Calculations on the S–Ge complex (SN–GeAl) in wurtzite AlN (charge +1, spin 1/2, about Cs symmetry, nucleus: Al with 4 N at 1.88 to 1.92 Å, 2.67 Å from the atom with the most spin, mean of 2 alike) with r2SCAN on HSE06 geometries (remark: this charge is never the stable one) yield an e²qQ/h of ²⁷Al of -2.64 MHz and a spin density integrated over the atom's Voronoi cell of 0.042 electrons.